scalar-relativistic MP2 run on an isolated pair of neutral Re and Tl atoms, lowest electronic state found, relative to the separate atoms (remark: not checked against measurements; lacks spin-orbit coupling, which matters here) finished: interatomic potential energy U(r) at r = 1.2 Å = 145.1 eV, interatomic potential energy U(r) at r = 1.3 Å = 96.11 eV, interatomic potential energy U(r) at r = 1.4 Å = 64.25 eV, interatomic potential energy U(r) at r = 1.5 Å = 43.41 eV, interatomic potential energy U(r) at r = 1.6 Å = 28.99 eV, interatomic potential energy U(r) at r = 1.8 Å = 12.55 eV
scalar-relativistic MP2 run on osmium–mercury neutral-atom pair in isolation, zero of energy at infinitely separated atoms, lowest electronic state obtained (remark: not checked against measurements; lacks spin-orbit coupling, which matters here; less sure, as one determinant describes the pair poorly) finished: interatomic potential energy U(r) at r = 2 Å = 4.554 eV, interatomic potential energy U(r) at r = 2.4 Å = 0.393 eV, interatomic potential energy U(r) at r = 2.6 Å = 0.031 eV
scalar-relativistic LDA run on rhenium–osmium neutral-atom pair in isolation, zero of energy at infinitely separated atoms, lowest electronic state obtained (remark: not checked against measurements; lacks spin-orbit coupling, which matters here) finished: interatomic potential energy U(r) at r = 1.8 Å = -4.360 eV, interatomic potential energy U(r) at r = 2 Å = -6.395 eV